Formula & Case & Functional & Remark & ΔE_rem (minimum over sites found, any ligands supplied by the surface) [eV] \\
\hline
(100)-(2×1) Si0.5Ge0.5 with a single H on each dimer atom, after trading 6.5 H per nm² for I & removal of one surface atom as SiI4(g), 1.23 nm^2 surface supercell & RPBE//r2SCAN+rVV10 & not checked against measurements; an upper bound; one random arrangement of the alloy & 1.40 \\
H-terminated Si(110) (one H per top Si atom) with 3.2 HF per nm² adsorbed & removal of one surface atom as SiF4(g), 1.25 nm^2 surface supercell & HSE06//r2SCAN+rVV10 & not checked against measurements; a rebuilt layer, which a real surface needn't reach; an upper bound & 0.92 \\